| formula | symmetry | functional | result |
|---|---|---|---|
| triclinic Ni<sub>4</sub>CrCl<sub>10</sub> | No. 2 | a test of r2SCAN+U+rVV10's magnetic order (no splitting calculated) | mean altermagnetic splitting in HSE06 0.000 eV |
| trigonal Ti<sub>4</sub>Ta<sub>7</sub>C<sub>7</sub>F<sub>2</sub> | No. 156 | r²SCAN | formation energy -1.2 eV/atom |
| orthorhombic Na<sub>2</sub>GeN<sub>2</sub> | No. 72 | HSEsol | magnetic moment 0.0 μB/atom |
| orthorhombic Rb<sub>2</sub>CrBr<sub>2</sub>Cl<sub>2</sub> | No. 64 | r2SCAN+U | volume 31 Å³/atom |